With HSE06 on r²SCAN geometries, we obtain for a Ga atom (bonded to 5 O at 1.87 to 2.26 Å) in amorphous indium-gallium oxide (3:1 In:Ga) (defect-free, melt-quenched sample 1) (remark: such values missed their lab check; a learned potential made the glass) a C_Q (e²qQ/h) of ⁷¹Ga of -7.5 MHz. With LAK on r²SCAN geometries, we obtain for a Ga atom (neighbours O at 1.85, 1.87, 1.89 and 1.95 Å; nearest metal Zn at 3.12 Å; 3.78 Å from the defect) at an O vacancy (charge +2; the missing O was bonded to 3 In and 1 Ga; nearest metals In at 2.2 Å, Ga at 2.2 Å, In at 2.4 Å, In at 2.9 Å and Zn at 3.5 Å) in amorphous-phase InGaZnO₄ (remark: such values missed their lab check; a learned potential made the glass) a C_Q (e²qQ/h) of ⁷¹Ga of 18.6 MHz and an electric-field-gradient (EFG) asymmetry η of 0.49. Calculations on a Ga atom (bonded to 4 O at 1.79 to 1.89 Å) in amorphous indium gallium zinc oxide with an atomic ratio of In:Ga:Zn = 4:2:3 (defect-free, melt-quenched sample 1) with LAK on r²SCAN geometries (remark: such values missed their lab check; a learned potential made the glass) yield a C_Q (e²qQ/h) of ⁷¹Ga of 15.8 MHz. With LAK on r²SCAN geometries, we obtain for a Ga atom (bonded to 4 O; 3.03 Å from the defect) at interstitial H (charge -1; as H on metal; nearest metals In at 1.9 Å, In at 2.0 Å, Ga at 2.8 Å, Ga at 3.0 Å and In at 3.1 Å) in amorphous indium gallium zinc oxide with an atomic ratio of In:Ga:Zn = 10:1:1 (remark: such values missed their lab check; a learned potential made the glass; usually not the lowest form at this charge) a C_Q (e²qQ/h) of ⁷¹Ga of 8.7 MHz. Calculations on a Ga atom (bonded to 4 O; 3.08 Å from the defect) at interstitial H (charge -1; as a hydroxyl; nearest metals Zn at 2.5 Å, In at 2.8 Å, In at 2.8 Å, Ga at 3.0 Å and Ga at 3.1 Å) in amorphous indium gallium zinc oxide with an atomic ratio of In:Ga:Zn = 4:1:1 with r2SCAN (remark: such values missed their lab check; a learned potential made the glass; it may ionize in a larger cell; metals trap two of the electrons, and in HSE06 such forms are almost never as stable as charge +1) yield a C_Q (e²qQ/h) of ⁷¹Ga of -14.6 MHz and an electric-field-gradient (EFG) asymmetry η of 0.52. With HSE06 on r²SCAN geometries, we obtain for a Ga atom (bonded to 4 O at 1.82 to 1.88 Å) in amorphous indium gallium zinc oxide with an atomic ratio of In:Ga:Zn = 1:1:2 (defect-free, melt-quenched sample 6) (remark: such values missed their lab check; a learned potential made the glass) a C_Q (e²qQ/h) of ⁷¹Ga of -13.7 MHz. Calculations on a Ga atom (bonded to 5 O; 3.88 Å from the defect) at an O vacancy (charge +2; the missing O was bonded to 3 Ga; nearest metals Ga at 2.2 Å, Ga at 2.4 Å, Ga at 2.7 Å, Ga at 3.4 Å and Ga at 3.5 Å) in amorphous-phase Ga₂O₃ with LAK on r²SCAN geometries (remark: such values missed their lab check; a learned potential made the glass) yield a C_Q (e²qQ/h) of ⁷¹Ga of 10.3 MHz. Calculations on a Ga atom (bonded to 4 O; 2.75 Å from the defect) at interstitial H (charge -1; as a hydroxyl; nearest metals Ga at 2.4 Å, Ga at 2.5 Å, Ga at 2.5 Å, Ga at 2.7 Å and In at 3.3 Å) in amorphous indium gallium zinc oxide with an atomic ratio of In:Ga:Zn = 1:3:2 with LAK on r²SCAN geometries (remark: such values missed their lab check; a learned potential made the glass; it may ionize in a larger cell; metals trap two of the electrons, and in HSE06 such forms are almost never as stable as charge +1) yield a C_Q (e²qQ/h) of ⁷¹Ga of 16.7 MHz. Calculations on a Ga atom (bonded to 5 O at 1.86 to 2.02 Å) in amorphous indium gallium zinc oxide with an atomic ratio of In:Ga:Zn = 2:1:3 (defect-free, melt-quenched sample 1) with r²SCAN with semicore states (remark: such values missed their lab check; a learned potential made the glass) yield a C_Q (e²qQ/h) of ⁷¹Ga of 20.3 MHz. With LAK on r²SCAN geometries, we obtain for a Ga atom (bonded to 4 O; 3.70 Å from the defect) at an O vacancy holding one H (charge +1; as H on metal; the missing O was bonded to 2 In and 2 Zn; nearest metals Zn at 2.0 Å, In at 2.2 Å, Zn at 2.2 Å, In at 2.3 Å and Ga at 3.7 Å) in amorphous indium gallium zinc oxide with an atomic ratio of In:Ga:Zn = 5:1:6 (remark: such values missed their lab check; a learned potential made the glass) a C_Q (e²qQ/h) of ⁷¹Ga of 34.6 MHz. With LAK on r²SCAN geometries, we obtain for a Ga atom (bonded to 4 O; 3.35 Å from the defect) at an O vacancy (charge +2; the missing O was bonded to 3 In; nearest metals In at 2.3 Å, In at 2.5 Å, In at 2.7 Å, Ga at 3.3 Å and Ga at 3.9 Å) in amorphous In-Ga-Zn oxide (In:Ga:Zn = 1:2:1) (remark: such values missed their lab check; a learned potential made the glass; the sign means little, as η is near 1) a C_Q (e²qQ/h) of ⁷¹Ga of 10.2 MHz. With r2SCAN, we obtain for a Ga atom (bonded to 4 O; to 5 O without the defect; 3.63 Å from the defect) at an O vacancy holding two H (charge 0; as two H on metals; the missing O was bonded to 1 Ga and 3 Zn; nearest metals Zn at 2.0 Å, Zn at 2.1 Å, Ga at 2.6 Å, Zn at 2.8 Å and Zn at 3.3 Å) in amorphous indium gallium zinc oxide with an atomic ratio of In:Ga:Zn = 1:3:6 (remark: such values missed their lab check; a learned potential made the glass; the sign means little, as η is near 1) a C_Q (e²qQ/h) of ⁷¹Ga of 9.8 MHz and an electric-field-gradient (EFG) asymmetry η of 0.92. With r2SCAN, we obtain for a Ga atom (neighbours O at 1.80, 1.83, 1.93 and 1.96 Å; nearest metal Ga at 2.91 Å; 2.04 Å from the defect) at an O vacancy (charge +2; the missing O was bonded to 3 Ga; nearest metals Ga at 2.0 Å, Ga at 2.2 Å, Ga at 2.3 Å, Ga at 3.2 Å and Ga at 3.9 Å) in amorphous indium-gallium oxide (1:5 In:Ga) (remark: such values missed their lab check; a learned potential made the glass) a C_Q (e²qQ/h) of ⁷¹Ga of 34.6 MHz and an electric-field-gradient (EFG) asymmetry η of 0.73. With LAK on r²SCAN geometries, we obtain for a Ga atom (bonded to 4 O at 1.79 to 1.90 Å) in amorphous indium gallium zinc oxide with an atomic ratio of In:Ga:Zn = 2:1:1 (defect-free, melt-quenched sample 5) (remark: such values missed their lab check; a learned potential made the glass) a C_Q (e²qQ/h) of ⁷¹Ga of 16.5 MHz. With LAK on r²SCAN geometries, we obtain for a Ga atom (bonded to 4 O at 1.83 to 1.89 Å) in amorphous In-Ga-Zn oxide (In:Ga:Zn = 3:1:2) (defect-free, quenched sample 6) (remark: such values missed their lab check; a learned potential made the glass) a C_Q (e²qQ/h) of ⁷¹Ga of 18.2 MHz. Calculations on a Ga atom (bonded to 4 O; 3.00 Å from the defect) at an O vacancy holding one H (charge +1; as H on metal; the missing O was bonded to 1 In and 2 Zn; nearest metals Zn at 1.8 Å, In at 2.0 Å, Zn at 3.0 Å, Zn at 3.1 Å and Ga at 3.1 Å) in amorphous indium gallium zinc oxide with an atomic ratio of In:Ga:Zn = 1:1:4 with r2SCAN (remark: such values missed their lab check; a learned potential made the glass) yield a C_Q (e²qQ/h) of ⁷¹Ga of 21.8 MHz and an electric-field-gradient (EFG) asymmetry η of 0.31. Calculations on a Ga atom (neighbours O at 1.79, 1.80, 1.87 and 1.91 Å; nearest metal Zn at 2.93 Å; 2.42 Å from the defect) at interstitial H (charge +1; as a hydroxyl; nearest metals Ga at 2.4 Å, Ga at 2.5 Å, Ga at 2.8 Å, Ga at 2.8 Å and In at 3.2 Å) in amorphous indium gallium zinc oxide with an atomic ratio of In:Ga:Zn = 2:3:1 with HSE06 on r²SCAN geometries (remark: such values missed their lab check; a learned potential made the glass) yield a C_Q (e²qQ/h) of ⁷¹Ga of 26.3 MHz and an electric-field-gradient (EFG) asymmetry η of 0.37. With r2SCAN, we obtain for a Ga atom (bonded to 5 O; 3.89 Å from the defect) at an O vacancy holding one H (charge -1; as H on metal; the missing O was bonded to 2 Ga and 2 Zn; nearest metals Ga at 1.4 Å, Ga at 1.7 Å, Ga at 2.1 Å, Ga at 3.0 Å and Ga at 3.6 Å) in amorphous gallium-zinc oxide (5:1 Ga:Zn) (remark: such values missed their lab check; a learned potential made the glass; metals trap two of the electrons, and in HSE06 such forms are almost never as stable as charge +1) a C_Q (e²qQ/h) of ⁷¹Ga of 13.6 MHz and an electric-field-gradient (EFG) asymmetry η of 0.74. Calculations on a Ga atom (bonded to 5 O; 3.75 Å from the defect) at an O vacancy holding one H (charge +1; as H on metal; the missing O was bonded to 2 In and 2 Ga; nearest metals In at 2.2 Å, Ga at 2.4 Å, Ga at 2.4 Å, In at 2.8 Å and Ga at 3.4 Å) in amorphous indium-gallium oxide (1:1 In:Ga) with HSE06 on r²SCAN geometries (remark: such values missed their lab check; a learned potential made the glass) yield a C_Q (e²qQ/h) of ⁷¹Ga of 13.3 MHz. Calculations on a Ga atom (bonded to 4 O at 1.80 to 1.86 Å) in amorphous Ga-Zn oxide (Ga:Zn = 1:1) (defect-free, quenched sample 2) with r2SCAN (remark: such values missed their lab check; a learned potential made the glass) yield a C_Q (e²qQ/h) of ⁷¹Ga of 9.5 MHz and an electric-field-gradient (EFG) asymmetry η of 0.40. With LAK on r²SCAN geometries, we obtain for a Ga atom (bonded to 4 O; 3.15 Å from the defect) at interstitial H (charge -1; as a hydroxyl; nearest metals In at 2.4 Å, In at 2.7 Å, In at 2.7 Å, In at 2.8 Å and In at 3.0 Å) in amorphous indium-gallium oxide (1:2 In:Ga) (remark: such values missed their lab check; a learned potential made the glass; it may ionize in a larger cell; metals trap two of the electrons, and in HSE06 such forms are almost never as stable as charge +1; includes a lasting rearrangement of the glass) a C_Q (e²qQ/h) of ⁷¹Ga of -6.1 MHz. With r²SCAN with semicore states, we obtain for a Ga atom (bonded to 4 O at 1.82 to 1.91 Å) in amorphous Ga-Zn oxide (Ga:Zn = 1:5) (defect-free, quenched sample 1) (remark: such values missed their lab check; a learned potential made the glass) a C_Q (e²qQ/h) of ⁷¹Ga of 19.8 MHz. With r2SCAN, we obtain for a Ga atom (bonded to 4 O; 2.51 Å from the defect) at interstitial H (charge -1; as a hydroxyl; nearest metals Ga at 2.5 Å, In at 2.7 Å, Ga at 3.2 Å, In at 3.2 Å and Ga at 3.5 Å) in amorphous indium gallium zinc oxide with an atomic ratio of In:Ga:Zn = 2:2:1 (remark: such values missed their lab check; a learned potential made the glass; it may ionize in a larger cell; metals trap two of the electrons, and in HSE06 such forms are almost never as stable as charge +1; includes a lasting rearrangement of the glass) a C_Q (e²qQ/h) of ⁷¹Ga of 18.0 MHz and an electric-field-gradient (EFG) asymmetry η of 0.29. With HSE06 on r²SCAN geometries, we obtain for a Ga atom (bonded to 4 O at 1.80 to 1.90 Å) in amorphous Ga-Zn oxide (Ga:Zn = 2:1) (defect-free, quenched sample 1) (remark: such values missed their lab check; a learned potential made the glass) a C_Q (e²qQ/h) of ⁷¹Ga of -24.1 MHz. With LAK on r²SCAN geometries, we obtain for a Ga atom (bonded to 4 O; 3.58 Å from the defect) at an O vacancy (charge +2; the missing O was bonded to 2 In and 2 Zn; nearest metals Zn at 2.2 Å, Zn at 2.7 Å, In at 2.9 Å, Ga at 3.1 Å and Ga at 3.1 Å) in amorphous indium gallium zinc oxide with an atomic ratio of In:Ga:Zn = 3:1:1 (remark: such values missed their lab check; a learned potential made the glass) a C_Q (e²qQ/h) of ⁷¹Ga of 8.1 MHz.